Computed values

| Crystal | Symmetry | Case | Method | Remark | Log10 of the solubility in S atoms per host atom (100 °C) | Log10 of the solubility in S atoms per host atom (400 °C) | Log10 of the solubility in S atoms per host atom (800 °C) |
|---|---|---|---|---|---|---|---|
| Cu | Fm-3m | interstitial S, under 1 bar of S2, if no compound forms | r2SCAN meta-GGA | not checked against measurements | -33.3 | -20.6 | -14.6 |
| wolfram | No. 229 | S–vacancy complex, vacancies in thermal equilibrium, H2S and H2 partial pressures of 1 bar each, neglecting compound formation | RPBE on rescaled r2SCAN geometries | not checked against measurements | -38.6 | -21.9 | -14.1 |
| metallic rhodium | No. 225 | S–vacancy complex, vacancies in thermal equilibrium, S2 partial pressure of 1 bar, neglecting compound formation | RPBE on rescaled r2SCAN geometries | not checked against measurements | -12.7 | -8.6 | -6.6 |
| cobalt monoaluminide | No. 221 | S_{i}, H2S/H2 atmosphere at 1 bar per gas, in the absence of compound formation | r2SCAN+rVV10 on rescaled r2SCAN geometries | not checked against measurements; run without spin, though r2SCAN would give the crystal moments; the small cell strains the interstitial, raising its energy | -84.2 | -47.7 | -30.6 |
| nickel monoaluminide | No. 221 | S_{i}, H2S/H2 atmosphere at 1 bar per gas, in the absence of compound formation | r2SCAN+rVV10 on rescaled r2SCAN geometries | not checked against measurements | -59.7 | -33.9 | -21.8 |
| palladium | No. 225 | S–vacancy complex, vacancies in thermal equilibrium, S2 partial pressure of 1 bar, neglecting compound formation | r2SCAN+rVV10 on rescaled r2SCAN geometries | not checked against measurements; run without spin, though r2SCAN would give the crystal moments; beyond the dilute limit, so only a formal value | 6.0 | 1.8 | -0.1 |
| molybdenum | No. 229 | S–vacancy complex, vacancies in thermal equilibrium, S2 partial pressure of 1 bar, neglecting compound formation | r2SCAN meta-GGA | not checked against measurements | -14.3 | -9.3 | -7.0 |
| CuAl2 | I4/mcm | interstitial S, under 1 bar each of H2S and H2, if no compound forms | PBEsol on rescaled r2SCAN geometries | not checked against measurements | -11.1 | -7.5 | -5.8 |
| iridium | No. 225 | S–vacancy complex, vacancies in thermal equilibrium, H2S and H2 partial pressures of 1 bar each, neglecting compound formation | r2SCAN+rVV10 on rescaled r2SCAN geometries | not checked against measurements | -35.8 | -20.5 | -13.3 |
| AlIr | No. 221 | S_{i}, 1 bar S2 atmosphere, in the absence of compound formation | r2SCAN meta-GGA | not checked against measurements; the real crystal is probably full of vacancies, unlike this ideal one; the small cell strains the interstitial, raising its energy | -90.0 | -51.8 | -34.1 |
| TiSi2 | Fddd | interstitial S, S takes a site of Si and pushes that atom out, under 1 bar each of H2S and H2, if no compound forms | r2SCAN meta-GGA | not checked against measurements | -35.2 | -20.6 | -13.7 |
| nickel monosilicide | No. 62 | S_{i}, host Ni forced off its site and replaced there by S, exposed to 1 bar S2 gas, compound formation suppressed | r2SCAN+rVV10 on rescaled r2SCAN geometries | not checked against measurements | -43.5 | -26.4 | -18.4 |
| titanium monoaluminide | No. 123 | S_{i}, H2S/H2 atmosphere at 1 bar per gas, in the absence of compound formation | r2SCAN+rVV10 on rescaled r2SCAN geometries | not checked against measurements; run without spin, though r2SCAN would give the crystal moments | -9.2 | -6.5 | -5.2 |